Simulation summary

Formula & Case & Method & Remark & E$_c$,int from the path's maximum slope, forward direction [MV/cm] & E$_c$ (intrinsic, max. path slope, backward) [MV/cm] \\
\hline
polar Pca2₁ phase of ZrO$_2$ with 6.25 cat.% Ta and N on 3.12% of anion sites & zero external stress, single Zr$_{30}$Ta$_2$O$_{62}$N$_2$ SQS cell, concerted ferroelectric switching by O migration across the cation layers via Pbcm & LDA & the same calculation in r2SCAN+rVV10 missed its lab check; real films switch at far lower fields & 15.0 & 15.0 \\
polar orthorhombic (Pca21) ZrO2 with S on 3.12% of the anion sites & stress-free, Zr32O62S2 cell, uniform polarization reversal with oxygen crossing the cation planes, through Pbcm & r2SCAN+rVV10 & this method missed its lab check; real films switch at far lower fields & 10.6 & 10.5 \\